Simulation summary

formula	case	functional	remark	shortest Cu–Cu bond length [Å]	longest Cu–Cu bond length [Å]	d(Cu–N_ads) [Å]
clean (111) surface of copper	surface Cu atom (bonded to 9 Cu, and to N of the adsorbate; 0.2 Å above the adsorbate-free surface's top heavy atom; one of 2 alike) beside the adsorbed product of the step Ta(NMe2)5 → Ta(NMe2)4* + NMe2*, surface coverage 1.14 nm⁻²	r2SCAN+rVV10	the product may have lower forms	2.51	2.65	2.03